Simulation summary

tetragonal Pt4Ag (I4/m, #87), (101) surface plane, 9.9 Å thick film; LDA (remark: doubtful: it includes the strain energy of another functional's geometry); surface energy 2.36 J/m²
NbAsO5 (P4/n), (100) surface, 13.2 Å film; HSE06; computed smallest direct gap 4.281 eV